Within HSE06, tetragonal Sc5CoGa4 (P4/mmm) is found to have a net spin moment of 0.08 μB/atom.
Within PBEsol+DMFT, Gd_Ru in B2 RuAl (x_Gd = 12.5%) is found to have a long-time d-shell moment in the paramagnet (maximum over sites) of 0.113 μ_B and a largest instantaneous d-shell magnetic moment of 1.450 μ_B.
Within PBEsol, V_N^× (next to 2 Co) in orthorhombic Ca2CoNiN2 (Pmmm) (24 atoms per supercell) is found to have a degree of spin polarisation around E_F of -29.05 %, a total spin magnetic moment of the cell of 3.011 μ_B and a largest local spin magnetic moment μ_spin of 1.207 μ_B.
In experiments on Fe2O3 (R-3c), the ordered moment is 5 μB (α, corundum, for Fe). Within PBEsol, rhombohedral Fe2O3 (R-3c) is found to have a mean density of states in a window of roughly ±0.2 eV centred on E_F of 0.799 states/eV per atom, a degree of spin polarisation around E_F of -98.01 % and a largest local spin magnetic moment μ_spin of 0.933 μ_B.